First-principles data

r²SCAN with HSE06 band edges gives an Au interstitial defect (Au(i)) in gallium phosphide (in the growth that favours it most, with chemical potentials relative to the elements of 0 eV for Au) (remark: a lower state may be missing; the defect may not keep this charge in a larger cell; not checked against measurements) a formation energy with Fermi level at valence band top (charge +2) of 2.45 eV. r²SCAN+rVV10 with HSE06 band edges predicts that a substitutional P impurity at the Sb site (P(Sb)) in stibnite antimony trisulfide (space group Pnma) (on the 4c site with 6 S neighbours at a mean 2.84 Å, in the growth that favours it most, with chemical potentials relative to the elements of 0 eV for P and -0.14 eV for Sb) (remark: a lower state may be missing; not checked against measurements) has a formation energy with Fermi level at valence band top (charge +2) of -0.52 eV, a formation energy with Fermi level at valence band top (charge 0) of 0.52 eV, a formation energy with Fermi level at valence band top (charge -2) of 3.52 eV and a formation energy with Fermi level in mid gap of 0.52 eV. HSE06 hybrid DFT predicts that a substitutional As impurity at the O site (As(O)) in HZO (space group P-1) (an ordered alloy, on the 2i site with 1 Hf + 2 Zr + 1 O neighbours at a mean 2.20 Å, with the pure elements as reservoirs) (remark: not checked against measurements) has a formation energy with Fermi level at valence band top (charge +3) of -0.33 eV. r²SCAN+rVV10 with HSE06 band edges gives a substitutional Ni impurity at the As site (Ni(As)) in α-arsenic triselenide (on the 4e site with 3 Se neighbours at a mean 2.42 Å, in the growth that favours it most, with chemical potentials relative to the elements of -0.76 eV for Ni and -0.11 eV for As) (remark: the defect may not keep this charge in a larger cell; not checked against measurements) a formation energy with Fermi level at valence band top (charge +2) of 1.52 eV. r²SCAN+rVV10 with HSE06 band edges predicts that a substitutional Bi impurity at the Sb site (Bi(Sb)) in aluminum antimonide (in the growth that favours it most, with chemical potentials relative to the elements of 0 eV for Bi and -0.48 eV for Sb) (remark: not checked against measurements) has a formation energy with Fermi level at valence band top (charge 0) of 0.07 eV and a formation energy with Fermi level in mid gap of 0.07 eV. r²SCAN with HSE06 band edges predicts that a substitutional Rh impurity at the La site (Rh(La)) in rhombohedral perovskite lanthanum aluminate (in the growth that favours it most, with chemical potentials relative to the elements of -0.69 eV for Rh and -8.14 eV for La) (remark: not checked against measurements) has a formation energy with Fermi level at valence band top (charge +2) of 0.59 eV, a formation energy with Fermi level at valence band top (charge +1) of 1.56 eV, a formation energy with Fermi level at valence band top (charge 0) of 2.48 eV, a formation energy with Fermi level at valence band top (charge -1) of 5.13 eV, a formation energy with Fermi level at valence band top (charge -2) of 8.33 eV and a formation energy with Fermi level at valence band top (charge -3) of 13.45 eV. r²SCAN+rVV10 with HSE06 band edges predicts that a substitutional Ti impurity at the Hf site (Ti(Hf)) in 1T-hafnium disulfide (space group P-3m1) (in the growth that favours it most, with chemical potentials relative to the elements of -3.15 eV for Ti and -4 eV for Hf) (remark: the defect may not keep this charge in a larger cell; not checked against measurements) has a formation energy with Fermi level at valence band top (charge -2) of 3.91 eV. r²SCAN with HSE06 band edges gives Bi on Y's site in YAl3N4 (space group Cm) (an ordered alloy, in the growth that favours it most, with chemical potentials relative to the elements of 0 eV for Bi and -2.89 eV for Y) (remark: the host itself is unstable; the chemical potentials are unsure; not checked against measurements) a formation energy with Fermi level at valence band top (charge +2) of -0.88 eV, a formation energy with Fermi level at valence band top (charge +1) of 0.73 eV, a formation energy with Fermi level at valence band top (charge 0) of 3.03 eV, a formation energy with Fermi level at valence band top (charge -1) of 6.72 eV and a formation energy with Fermi level in mid gap of 2.58 eV. HSE06 hybrid DFT predicts that a substitutional Al impurity at the Sn site (Al(Sn)) in cassiterite (tin dioxide) (with the pure elements as reservoirs) (remark: not checked against measurements) has a formation energy with Fermi level at valence band top (charge -1) of 0.14 eV. r²SCAN with HSE06 band edges gives Nb on In's site in InAl3As4 (space group P-43m) (an ordered alloy, in the growth that favours it most, with chemical potentials relative to the elements of -0.8 eV for Nb and 0 eV for In) (remark: not checked against measurements) a formation energy with Fermi level at valence band top (charge +2) of 1.46 eV, a formation energy with Fermi level at valence band top (charge +1) of 1.72 eV, a formation energy with Fermi level at valence band top (charge 0) of 2.42 eV, a formation energy with Fermi level at valence band top (charge -1) of 4.58 eV, a formation energy with Fermi level at valence band top (charge -2) of 7.22 eV and a formation energy with Fermi level in mid gap of 2.42 eV. r²SCAN with HSE06 band edges predicts that Ba on Ga's site in Ga3AlP4 (space group P-43m) (an ordered alloy, in the growth that favours it most, with chemical potentials relative to the elements of -2.41 eV for Ba and -0.74 eV for Ga) (remark: not converged with the cell's size; not checked against measurements) has a formation energy with Fermi level at valence band top (charge +2) of 3.88 eV, a formation energy with Fermi level at valence band top (charge +1) of 3.69 eV, a formation energy with Fermi level at valence band top (charge 0) of 4.03 eV, a formation energy with Fermi level at valence band top (charge -1) of 5.12 eV and a formation energy with Fermi level in mid gap of 3.98 eV. r²SCAN+rVV10 with HSE06 band edges + a hydrogenic model with r²SCAN's band mass gives a substitutional Pb impurity at the Sb site (Pb(Sb)) in rhombohedral antimony telluride (in the growth that favours it most, with chemical potentials relative to the elements of -0.97 eV for Pb and -0.33 eV for Sb) (remark: an unsure finite-size correction; not checked against measurements) a formation energy with Fermi level at valence band top (charge 0) of 0.11 eV. r²SCAN with HSE06 band edges + a polaron self-interaction correction predicts that a substitutional C impurity at the N site (C(N)) in Al7GaN8 (space group Cm) (an ordered alloy, on the 2a site with 3 Al + 1 Ga neighbours at a mean 1.91 Å, in the growth that favours it most, with chemical potentials relative to the elements of 0 eV for C and -1.3 eV for N) (remark: not checked against measurements) has a formation energy with Fermi level at valence band top (charge 0) of 3.50 eV. r²SCAN with HSE06 band edges predicts that Sn on Zn's site in MgZnO2 (space group Pmc21) (an ordered alloy, in the growth that favours it most, with chemical potentials relative to the elements of 0 eV for Sn and -0.43 eV for Zn) (remark: the host itself is unstable; the chemical potentials are unsure; an unsure finite-size correction; not checked against measurements) has a formation energy with Fermi level at valence band top (charge +2) of -4.00 eV and a formation energy with Fermi level in mid gap of -0.13 eV. r²SCAN+rVV10 with HSE06 band edges predicts that Hf on Bi's site in rhombohedral Bi2Te3 (space group R-3m) (in the growth that favours it most, with chemical potentials relative to the elements of -2.04 eV for Hf and 0 eV for Bi) (remark: not checked against measurements) has a formation energy with Fermi level at valence band top (charge +1) of -0.11 eV and a formation energy with Fermi level in mid gap of 0.32 eV. r²SCAN+rVV10 with HSE06 band edges predicts that an Au interstitial defect (Au(i)) in Al2AsSb (space group P-4m2) (an ordered alloy, in the growth that favours it most, with chemical potentials relative to the elements of -0.42 eV for Au) (remark: a lower state may be missing; the defect may not keep this charge in a larger cell; not checked against measurements) has a formation energy with Fermi level at valence band top (charge +2) of 1.93 eV. r²SCAN with HSE06 band edges gives a substitutional C impurity at the As site (C(As)) in luzonite AlAs4Ga3 (an ordered alloy, in the growth that favours it most, with chemical potentials relative to the elements of 0 eV for C and -0.86 eV for As) (remark: not checked against measurements) a formation energy with Fermi level at valence band top (charge -1) of 2.21 eV and a formation energy with Fermi level in mid gap of 1.37 eV. r²SCAN with HSE06 band edges predicts that a C interstitial defect (C(i)) in S3SeZn4 (space group P-43m) (an ordered alloy, in the growth that favours it most, with chemical potentials relative to the elements of 0 eV for C) (remark: a lower state may be missing; the defect may not keep this charge in a larger cell; an unsure finite-size correction; not checked against measurements) has a formation energy with Fermi level at valence band top (charge +3) of 3.49 eV. r²SCAN with HSE06 band edges predicts that a substitutional Cd impurity at the B site (Cd(B)) in cubic boron nitride (in the growth that favours it most, with chemical potentials relative to the elements of 0 eV for Cd and -1.6 eV for B) (remark: not converged with the cell's size; not checked against measurements) has a formation energy with Fermi level at valence band top (charge -1) of 12.62 eV and a formation energy with Fermi level in mid gap of 9.73 eV. r²SCAN+rVV10 with HSE06 band edges gives interstitial W in 2H-MoTe2 (space group P63/mmc) (in the growth that favours it most, with chemical potentials relative to the elements of 0 eV for W) (remark: not converged with the cell's size; a lower state may be missing; not checked against measurements) a formation energy with Fermi level at valence band top (charge -1) of 4.20 eV. r²SCAN with HSE06 band edges gives a substitutional Zr impurity at the Ge site (Zr(Ge)) in GeSi3 (space group P-4m2) (an ordered alloy, in the growth that favours it most, with chemical potentials relative to the elements of -1.99 eV for Zr and 0 eV for Ge) (remark: not checked against measurements) a formation energy with Fermi level at valence band top (charge -1) of 5.48 eV. r²SCAN+rVV10 with HSE06 band edges gives a substitutional Au impurity at the Sb site (Au(Sb)) in antimonselite (antimony selenide) (on the 4c site with 6 Se neighbours at a mean 2.95 Å, in the growth that favours it most, with chemical potentials relative to the elements of -0.17 eV for Au and -0.71 eV for Sb) (remark: not checked against measurements) a formation energy with Fermi level at valence band top (charge +4) of 0.11 eV, a formation energy with Fermi level at valence band top (charge +3) of 0.57 eV, a formation energy with Fermi level at valence band top (charge +2) of 0.47 eV, a formation energy with Fermi level at valence band top (charge +1) of 1.04 eV, a formation energy with Fermi level at valence band top (charge 0) of 0.70 eV and a formation energy with Fermi level at valence band top (charge -1) of 1.36 eV. HSE06 hybrid DFT gives an Ag interstitial defect (Ag(i)) in cubic diamond (carbon) (with the pure elements as reservoirs) (remark: a lower state may be missing; not checked against measurements) a formation energy with Fermi level at valence band top (charge +1) of 22.87 eV. r²SCAN with HSE06 band edges predicts that an Au interstitial defect (Au(i)) in α-aluminum fluoride (space group R-3c) (in the growth that favours it most, with chemical potentials relative to the elements of 0 eV for Au) (remark: a lower state may be missing; an unsure finite-size correction; not checked against measurements) has a formation energy with Fermi level at valence band top (charge +3) of -2.36 eV and a formation energy with Fermi level at valence band top (charge +2) of -2.44 eV. r²SCAN+rVV10 with HSE06 band edges gives a substitutional Pb impurity at the Cd site (Pb(Cd)) in CdMg3Te4 (space group P-43m) (an ordered alloy, in the growth that favours it most, with chemical potentials relative to the elements of -0.88 eV for Pb and -0.94 eV for Cd) (remark: not checked against measurements) a formation energy with Fermi level at valence band top (charge +2) of -0.17 eV, a formation energy with Fermi level at valence band top (charge +1) of 0.06 eV, a formation energy with Fermi level at valence band top (charge 0) of 0.89 eV, a formation energy with Fermi level at valence band top (charge -1) of 3.95 eV, a formation energy with Fermi level at valence band top (charge -2) of 7.29 eV and a formation energy with Fermi level in mid gap of 0.89 eV. r²SCAN with HSE06 band edges gives a substitutional Rh impurity at the Zr site (Rh(Zr)) in PZT 50/50 (space group R3m) (in the growth that favours it most, with chemical potentials relative to the elements of -0.62 eV for Rh and -8.84 eV for Zr) (remark: not checked against measurements) a formation energy with Fermi level at valence band top (charge -4) of 10.77 eV, a formation energy with Fermi level at valence band top (charge -5) of 13.41 eV and a formation energy with Fermi level in mid gap of -0.13 eV. r²SCAN with HSE06 band edges gives a substitutional Cd impurity at the Hf site (Cd(Hf)) in hafnon (hafnium silicate) (in the growth that favours it most, with chemical potentials relative to the elements of -1.59 eV for Cd and -9.37 eV for Hf) (remark: not checked against measurements) a formation energy with Fermi level at valence band top (charge 0) of 5.65 eV, a formation energy with Fermi level at valence band top (charge -2) of 7.33 eV and a formation energy with Fermi level in mid gap of 0.09 eV. r²SCAN with HSE06 band edges gives an Al interstitial defect (Al(i)) in MgSe8Zn7 (space group F-43m) (an ordered alloy, in the growth that favours it most, with chemical potentials relative to the elements of -0.07 eV for Al) (remark: a lower state may be missing; the guest may have taken a host atom's site; an unsure finite-size correction; not checked against measurements) a formation energy with Fermi level at valence band top (charge +3) of -2.19 eV and a formation energy with Fermi level in mid gap of 1.55 eV. r²SCAN+rVV10 with HSE06 band edges predicts that Ge on Pb's site in galena (PbS) (space group Fm-3m) (in the growth that favours it most, with chemical potentials relative to the elements of 0 eV for Ge and -0.63 eV for Pb) (remark: not checked against measurements) has a formation energy with Fermi level at valence band top (charge 0) of 0.54 eV and a formation energy with Fermi level in mid gap of 0.54 eV. r²SCAN+rVV10 with HSE06 band edges predicts that a substitutional Ge impurity at the Al site (Ge(Al)) in Al4AsSb3 (space group P-43m) (an ordered alloy, in the growth that favours it most, with chemical potentials relative to the elements of 0 eV for Ge and -0.48 eV for Al) (remark: not checked against measurements) has a formation energy with Fermi level at valence band top (charge +1) of -0.08 eV, a formation energy with Fermi level at valence band top (charge -1) of 2.55 eV and a formation energy with Fermi level in mid gap of 0.63 eV. r²SCAN with HSE06 band edges predicts that Rh on Al's site in InAlP2 (space group P-4m2) (in the growth that favours it most, with chemical potentials relative to the elements of -1.3 eV for Rh and -1.03 eV for Al) (remark: a lower state may be missing; not checked against measurements) has a formation energy with Fermi level at valence band top (charge +1) of 1.85 eV, a formation energy with Fermi level at valence band top (charge 0) of 2.45 eV and a formation energy with Fermi level in mid gap of 2.45 eV. r²SCAN with HSE06 band edges + a polaron self-interaction correction predicts that a substitutional K impurity at the Ca site (K(Ca)) in calcium fluoride (space group Fm-3m) (in the growth that favours it most, with chemical potentials relative to the elements of -4.77 eV for K and -10.54 eV for Ca) (remark: not checked against measurements) has a formation energy with Fermi level at valence band top (charge 0) of 0.83 eV.